{"compound": "wurtzite-kesterite copper zinc silicon sulfide", "system": "Cd incorporated on the Cu sublattice (site 2 of 2), substituted fraction x = 1/8", "method": "r²SCAN", "lattice parameter along the a axis [angstrom]": 6.157, "lattice parameter b [angstrom]": 6.414, "cell length c [angstrom]": 9.689, "average of the 4 shortest interatomic distances from the doping site [angstrom]": 2.511, "change in cell volume per atom [%]": 3.091}
{"compound": "γ-zirconium monohydride(101) surface", "system": "t_film = 8.1 Å", "method": "LDA", "electron work function [eV]": 4.38}
{"compound": "InGa3N2As2", "space_group": "Pm", "method": "HSEsol", "density of states within about 0.4 eV of the Fermi energy [states/eV per atom]": 0.067}
{"compound": "NaCuMnSe2", "space_group": "Cm", "system": "Pb incorporated on the Cu sublattice, substituted fraction x = 1/6", "method": "r²SCAN+rVV10", "net μ_spin per cell [μB]": 1, "largest local magnetic moment (spin contribution) [μB]": 4.337}
{"compound": "Hf3PTe3", "space_group": "P2_1/m", "system": "neutral Hf vacancy (12-fold site), periodic cell with 28 atoms", "method": "r²SCAN", "density of states within about 0.4 eV of the Fermi energy [states/eV per atom]": 0.372}
{"compound": "GeSi3", "space_group": "P3m1", "system": "Al incorporated on the Si sublattice (site 3 of 6), substituted fraction x = 1/24", "method": "HSE06", "remark": "doubtful: it includes the strain energy of another functional's geometry", "substitution energy [eV]": 0.98}
{"compound": "HfTaNb", "space_group": "P3m1", "method": "HSE06", "density of states within about 0.4 eV of the Fermi energy [states/eV per atom]": 0.999}
{"compound": "alumina(001) surface", "space_group": "P2_1/c", "system": "t_film = 7.5 Å", "method": "r²SCAN", "surface energy σ [J m-2]": 1.38, "experimental value": "Al2O3 (phase not stated): mean surface energy 0.9 J/m²"}